Q: What does HSE06 give for Sc on Hf's site next to Si on Hf's site in monoclinic HfO2 (P21/c) (charge -2, spin 1/2, about C1 symmetry, nucleus: O with 3 Hf at 2.07 to 2.13 Å, 2.8 Å from the atom with the most spin)?
A: The ¹⁷O HFC principal value A_ii (lowest in magnitude) is -37.9 MHz, the oxygen-17 hyperfine interaction tensor eigenvalue with the middle absolute value is -38.1 MHz, the ¹⁷O principal hyperfine coupling constant (largest in magnitude) is -50.6 MHz and the A_iso^core(¹⁷O) is 2.57 MHz.

Q: What does r2SCAN on r2SCAN+rVV10 geometries give for an unsupported (010) thin film of β-phase (C2/m) Ga2O3 with a thickness of 12 cation layers (indexed on a 12.2 × 3.0 × 5.8 Å cell, bare) (remark: not checked against measurements)?
A: The γ_surf (mean of both faces) is 1.53 J m⁻², the relative energy vs. the bulk β-C2/m structure is 274.5 meV per cation and the absolute value of the vacuum-level discontinuity across the film is 0.00 eV.

Q: What does HSE06 give for a Pt dopant on an Al site in w-AlN (charge -2, spin 1/2, about C1 symmetry, nucleus: N with 4 Al at 1.88 to 1.91 Å, 3.21 Å from the atom with the most spin)?
A: The isotropic part of the nitrogen-14 hyperfine tensor is 6.80 MHz, the ¹⁴N anisotropic hyperfine constant b (A∥ = a + 2b) is 1.04 MHz, the net unpaired spin inside the atomic Voronoi polyhedron is 0.022 electrons, the PAW-sphere s spin population of the atom is 0.002 electrons and the l = 1 component of the spin population in the atom's PAW sphere is 0.012 electrons.

Task: estimate the HSE06 result for a Ga dopant on a Hf site next to a W dopant on a Hf site in HfZrO4 (Pc) (polar orthorhombic phase, Hf and Zr in alternate (001) planes, charge -2, spin 3/2, about C1 symmetry, nucleus: Zr with 7 O at 2.04 to 2.25 Å, 3.43 Å from the atom with the most spin) (remark: not checked against measurements; the sign means little, as η is near 1).
Answer: ⁹¹Zr quadrupole coupling constant C_Q -14.8 MHz and quadrupole asymmetry parameter 0.94

Q: What does LAK on r2SCAN geometries give for an O atom (neighbours Ga at 1.89 Å (which has 5 O), Zn at 2.01 Å (4 O), In at 2.20 Å (5 O), In at 2.21 Å (5 O); 2.87 Å from the defect) at an O vacancy with one H 2.9 Å away (charge 0; as H on metal; the missing O was bonded to 3 In; the metals nearest to the vacant site are In at 2.1 Å, In at 2.5 Å, In at 2.6 Å, Ga at 2.7 Å and Ga at 3.1 Å) in amorphous 2:1:3 indium-gallium-zinc oxide (remark: a learned potential made the glass; the structure isn't a minimum in HSE06; it may ionize in a larger cell; this form is never the stable one in HSE06)?
A: The integrated s spin density within the atom's PAW sphere is 0.007 electrons and the p contribution to the atom's net spin in its projector augmented-wave (PAW) sphere is 0.058 electrons.

Task: estimate the rev-vdW-DF2 result for Ti(cyclo[CCHCHCHCH])Cp adsorbed on Si/Ti-terminated C54-TiSi2(131) (axes a < b < c) (remark: an adsorbate's ring lies on the surface, and has nearly left its metal).
Answer: net Bader charge of the adsorbate -0.05 e, ΔΦ upon adsorption (1 adsorbate per 1.84 nm²) -0.31 eV and largest harmonic frequency of the adsorbed species 3161 cm^-1

Task: estimate the rev-vdW-DF2//r2SCAN+rVV10 result for EtSH adsorbed on α-cristobalite SiO2(101) with 4.9 Si-H per nm² (coverage 0.61 per nm², intact) (remark: not checked against measurements).
Answer: adsorption energy, negative when adsorption is favourable -0.28 eV

Q: What does HSE06 give for an interstitial Li atom in diamond-cubic Ge (Fd-3m) (at the measured lattice, charge +1, Td symmetry, local vibrational mode: the only one, 3-fold degenerate)?
A: The ω_harm (64-site cell, 1 k-point) is 381 cm^-1.

Q: What does rev-vdW-DF2 give for the reaction AlH3(N(CH3)3)* → AlH3* + N(CH3)3* on Pt(111) (remark: this method puts whole depositions too far uphill)?
A: The reaction energy at infinite separation of the adsorbed species is -3.07 eV.

Q: What does ωB97M-V/SMD//B3LYP-D4 give for Si-Cl acid hydrolysis of Si(SiH3)3-Cl with H3O⁺ (halogen-etched Si cluster model, aqueous) (no further explicit waters, etchant at 1 mol/L, direct path with no adduct) (remark: this method missed its lab check; with so few waters the separated reactants lie too high, so the etchant seems too reactive)?
A: The Gibbs energy change ΔG for forming the prereaction complex from the separated reactants at 25 °C is 28.3 kJ mol⁻¹, the relative free energy of the TS (Si-O formation, Si-Cl cleavage and H transfer, separated reactants = 0, 25 °C) is 189.9 kJ mol⁻¹ and the Gibbs free energy change from the separated reactants to the product complex at 25 °C is 63.8 kJ mol⁻¹.

Task: estimate the r2SCAN+rVV10 result for the etch step (*N)3SiF + HF(g) + NH3(g) → (*N)2SiF2 + *NH + NH3(g) (HF breaking the Si-N back bond, with NH3 as the proton's relay) on amorphous Si3N4 with F and NH surface densities of 4.3 and 4.3 nm⁻², respectively (at the Si that starts bonded to F at 1.58, N at 1.73, N at 1.77 and N at 1.80 Å, whose 1.80 Å bond breaks, 1.16 nm² cell) (remark: this method missed its lab check on barriers; a barrierless path may exist; a higher saddle may lie on the way; a lower path may exist; its edge-sharing tetrahedra may be unusually reactive; one patch of a glass that a learned potential made; one site of one small amorphous model; the saddle covers only a later part of the step; the saddle covers only part of the step; the surface is metastable, as it has a lower form).
Answer: reverse barrier from the adsorbed products 3.32 eV

Task: estimate the LAK on r2SCAN geometries result for an O atom (bonded to 1 Ga and 2 Zn; 3.59 Å from the defect) at interstitial H (charge -1; as a hydroxyl; nearest metals Zn at 2.3 Å, Zn at 2.4 Å, Ga at 2.6 Å, In at 2.6 Å and In at 3.0 Å) in amorphous 1:3:2 indium-gallium-zinc oxide (remark: such values missed their lab check; a learned potential made the glass; metals trap two of the electrons, and in HSE06 such forms are almost never as stable as charge +1).
Answer: ¹⁷O quadrupole coupling constant (C_Q) 4.86 MHz

Task: estimate the RPBE//rev-vdW-DF2 result for CH2OH on the (321) surface of molybdenum precovered with 3.0 (CH3)3CN species per nm² (1.67 nm² cell) (remark: the same calculation in rev-vdW-DF2 missed its lab check on clean surfaces; the layer has a lower arrangement that the search missed; the search may have missed a lower arrangement of the layer).
Answer: formation energy relative to CH4(g), H2O(g) and H2(g) 1.41 eV

Q: What does harmonic transition-state theory on r2SCAN+rVV10//rev-vdW-DF2 give for the reaction H2* + O* → OH* + H* on Si-terminated Mo3Si(110) precovered with 14.8 Si per nm² (1.35 nm² cell) (remark: the same calculation in rev-vdW-DF2 missed its lab check on clean surfaces' barriers; the surface itself rearranges; the layer has a lower arrangement that the search missed; the barrier may be too high, as the path starts above the reactants' lowest state; a lower path, on which other bonds change too, may exist)?
A: The log10 of the forward rate constant in site⁻¹ s⁻¹ at 200 °C and unit coverages is -12.0, the log10 of the forward rate constant in site⁻¹ s⁻¹ at 300 °C and unit coverages is -8.4, the log10 of the forward rate constant in site⁻¹ s⁻¹ at 400 °C and unit coverages is -5.8 and the log10 of the reverse rate constant in s⁻¹ at 300 °C, per site at unit coverages is 0.4.

Q: What does r²SCAN give for an H atom (neighbours Zn at 1.75 Å (which has 3 O), Zn at 1.76 Å (3 O), In at 2.33 Å (6 O); nearest O at 2.69 and 2.70 Å) at an O vacancy holding one H (charge 0; as H on metal; the missing O was bonded to 1 In and 3 Zn; nearest metals Zn at 1.8 Å, Zn at 1.9 Å, In at 2.1 Å, Zn at 2.3 Å and Zn at 3.4 Å) in amorphous InGaZnO4 of low density (4.75 g/cm³) (remark: not checked against measurements; a learned potential made the glass; this form is never the stable one in HSE06)?
A: The ¹H isotropic hyperfine coupling constant is 11.9 MHz, the ¹H A-tensor principal value (smallest by absolute value) is 10.9 MHz, the ¹H A-tensor principal value (middle by absolute value) is 11.3 MHz and the principal hyperfine parameter A_ii of ¹H (largest in magnitude) is 13.4 MHz.

Task: estimate the ωB97M-V/SMD//B3LYP-D4 result for the first intermediate in the aqueous cleavage of the Hf-O bond of Hf(OSiH3)2(OH)-OSiH3 (a cluster model of a silicate of Hf) by HF with H3O⁺ (3 further explicit waters, etchant at 1 mol/L, its parts already together, a path on which the metal first binds the new group; at this point: with the bond whole and a new group other than water on the metal).
Answer: Hf-O WBO (bond to leaving group) 0.52, net atomic charge of the hafnium centre from intrinsic atomic orbitals 1.76 e, intrinsic atomic orbital (IAO) charge of the departing oxygen -0.95 e and WBI of the newly formed Hf–F bond 0.67

Task: estimate the rev-vdW-DF2 result for DMAS on bare RuO2(110) (coverage 0.85 per nm², intact) (remark: at best metastable, as a reacted form is lower in r2SCAN+rVV10).
Answer: shortest bond from adsorbate H to surface Ru 1.87 angstrom

Q: What does LDA on rescaled PBEsol geometries give for the [-12-10] step on the (10-10) surface of Co (P63/mmc) (unreconstructed, terrace ending in a close pair of planes, one layer high, from the vicinal (40-41) surface with terraces 15.8 Å wide, lowest-energy edge termination in PBEsol, whose least coordinated atom is Co with 8 neighbours) (remark: such dipoles came out smaller than the few measured ones)?
A: The step-edge dipole p_step per unit cell along the step (positive if the work function drops) is -0.028 D.

Q: What does r2SCAN+rVV10 on rescaled r2SCAN geometries give for Cl at a vacancy trap on the Ir sublattice of IrO2 (P42/mnm) (remark: not checked against measurements)?
A: The log10 of the vacancy concentration per host atom required to trap 50% of the Cl at 100 °C is -54.4, the log10 of the vacancy concentration per host atom required to trap 50% of the Cl at 400 °C is -30.0 and the log10 of the vacancy concentration per host atom required to trap 50% of the Cl at 800 °C is -18.8.

Q: What does r²SCAN give for an O atom (bonded to 4 In; 3.15 Å from the defect) at an O vacancy holding two H (charge +2; as one H on metal and a hydroxyl; the missing O was bonded to 1 In and 2 Zn; nearest metals Zn at 1.7 Å, In at 2.1 Å, Zn at 2.5 Å, In at 3.4 Å and In at 3.5 Å) in a-In-Zn-O (cation ratio In:Zn = 2:1) (remark: such values missed their lab check; a learned potential made the glass)?
A: The ¹⁷O quadrupole coupling constant (C_Q) is -2.54 MHz and the η (EFG) is 0.68.

Task: estimate the harmonic transition-state theory on optB88-vdW//rev-vdW-DF2 result for the reaction Ni(dmap)2* → Ni(CH3N(CH3)CHCH(CH3)O)(dmap)* + H* on Ni/Si-terminated NiSi(111) precovered with 5.2 Cl per nm² (1.54 nm² cell, dmap: 1-dimethylamino-2-propoxide) (remark: the same calculation in rev-vdW-DF2 missed its lab check on clean surfaces' barriers; the layer rearranges into a higher form than its reference, and a lower one may exist; the search may have missed a lower arrangement of the layer; may be too fast, as any rise to the separated fragments isn't counted).
Answer: log10 of the forward rate constant in s⁻¹ at 200 °C 1.6, log10 of the forward rate constant in s⁻¹ at 300 °C 3.6, log10 of the forward rate constant in s⁻¹ at 400 °C 5.0 and common logarithm of the reaction probability per surface collision from the gas phase at 300 °C, layer blocking not included 0.0

Q: What does PBE0-D3(BJ)//ωB97X-D3(BJ) give for the reactant complex of the gas-phase addition Mo((CH3)3CN)2(N(CH3)2)2 + N2H4 → Mo((CH3)3CNH)((CH3)3CN)(N(CH3)2)2(NH2NH) (singlet) (remark: not checked against measurements)?
A: The enthalpy relative to the separated reactants at 298 K is -23.5 kJ mol⁻¹.

Task: estimate the r2SCAN on r2SCAN+rVV10 geometries result for an O atom (bonded to H, and to Ta of the surface) of intact adsorbed OH on bare cubic TaN(100), distorted (coverage 0.65 per nm²) (remark: the thin slab distorts; the surface is metastable, as it has a lower form).
Answer: initial-state Bader charge of O (no core hole) -1.22 e, O Bader charge (core-hole state, incl. hole charge) -0.79 e and adsorbate's uptake of Bader electrons in response to core ionisation (overstates the charge transfer) 0.44

Task: estimate the r2SCAN+rVV10 result for GeO2(110) (rutile, initially clean) following 1:2 O-to-F exchange of 2.8 O/nm² (1.07 nm² cell) (remark: sensitive to the slab's thickness).
Answer: mean net atomic charge (Bader) of added F with 2 Ge neighbours -0.72 e and mean length of the F-Ge bonds formed by added F with Ge coordination number 2 1.922 angstrom